First-principles data

1. LiMn$_2$VO$_6$ (space group R3): r2SCAN+rVV10 V/N 9.3 Å³ per atom
2. GdNi$_2$ (space group Fd$\bar{3}$m): DFT (r2SCAN) bulk modulus K 125 GPa
3. MnZnGe$_2$As$_4$ (space group Pmc2$_1$): DFT (r2SCAN) magnetic moment per atom 0.00 Bohr magnetons per atom
4. SnP$_4$F$_2$ (space group Pm): optB86b-vdW V/N 19.0 Å³ per atom
5. Ga$_2$SeS$_2$ (space group Imm2): DD-RSH-CAM with spin-orbit coupling computed energy by which the lowest direct gap exceeds the band gap with the DD-RSH-CAM functional 0.15 eV
6. L12 scandium trialuminide (space group Pm$\bar{3}$m): DFT (r2SCAN) V/N 17.1 Å³ per atom
7. FeB$_2$O$_3$F$_2$ (space group C2): r2SCAN+U density 3.50 g/cm^3, energy relative to competing phases 61 meV per atom
8. Te2IBr (space group C2/m): r2SCAN+D4 formation energy from the elements -0.17 eV per atom
9. Li2Te2O5 (space group C2/c): r2SCAN+rVV10 density 4.95 g/cm^3, energy relative to competing phases 55 meV per atom, atomization energy per atom 4.02 eV per atom
10. BaB$_2$S$_4$ (space group Cc): DFT-PBE density 3.07 g/cm^3, energy relative to competing phases -34 meV per atom, atomization energy per atom 4.80 eV per atom
11. Li$_3$Ni$_4$MnO$_8$ (space group C2/m): DFT (r2SCAN) (remark: the magnetic order is undecided) max. atomic moment 2.53 Bohr magnetons, net magnetization 0.00 T, absolute DOS spin polarization at E$_F$ 100 %, min(E$_{non}$-FM) − E$_{FM}$ -75 meV per magnetic atom
12. Sc3Al2N4 (space group R-3m): DFT (r2SCAN) density 3.86 g/cm^3, energy relative to competing phases 144 meV per atom, atomization energy per atom 5.96 eV per atom, DOS at E$_F$ 0.15 per eV per atom
13. CoNi$_3$B$_2$ (space group Fmm2): DFT (r2SCAN) V/N 8.6 Å³ per atom
14. ordered Cs$_{0.5}$Li$_{0.5}$ZnBr$_3$ (space group P1): DD-RSH-CAM with spin-orbit coupling computed band gap 6.61 eV
15. LiBiFe$_2$O$_6$ (space group Fdd2): r2SCAN+U max. atomic moment 3.94 Bohr magnetons, net magnetization 0.00 T, min(E$_{non}$-FM) − E$_{FM}$ -7.1 meV per magnetic atom
16. Mg$_3$InB (space group Pm$\bar{3}$m): DFT (r2SCAN) computed band gap 0.00 eV
17. ordered ZnGa$_{0.5}$Al$_{0.5}$Te$_2$ (space group I$\bar{4}$2m): r2SCAN+rVV10 density 4.90 g/cm^3, energy relative to competing phases 202 meV per atom, atomization energy per atom 2.81 eV per atom, DOS at E$_F$ 0.06 per eV per atom
18. CaCu$_6$O$_8$ (space group Pm$\bar{3}$): DFT (r2SCAN) (remark: the magnetic order is undecided) max. atomic moment 0.27 Bohr magnetons, net magnetization 0.00 T, absolute DOS spin polarization at E$_F$ 0.0 %, min(E$_{non}$-FM) − E$_{FM}$ -3.8 meV per magnetic atom
19. Gd$_6$FeTe$_2$ (space group P$\bar{6}$2m): DFT (r2SCAN) magnetic moment per atom 5.05 Bohr magnetons per atom
20. NbIrSi (space group F$\bar{4}$3m): r2SCAN+rVV10 formation energy from the elements -0.81 eV per atom
21. LiFe$_2$(PO$_4$)$_2$ (space group Cm): the removal of an element (r2SCAN+U, with a rival that only a learned potential relaxed), in part estimated by learned potentials energy of the fully Li-extracted structure relative to competing phases -23 meV per atom, E$_{hull}$ after complete Li extraction -23 meV per atom
22. ordered In$_{0.5}$Al$_{0.5}$F$_2$ (space group P4/mbm): DFT (r2SCAN) formation energy from the elements -3.17 eV per atom
23. U$_4$C$_3$As$_2$ (space group C2/m): DFT (r2SCAN) max. atomic moment 1.96 Bohr magnetons, net magnetization 0.00 T, absolute DOS spin polarization at E$_F$ 0.0 %, min(E$_{non}$-FM) − E$_{FM}$ -18 meV per magnetic atom
24. Ta$_3$AlC$_2$ (space group P6$_3$/mmc): DFT-PBE formation energy from the elements -0.58 eV per atom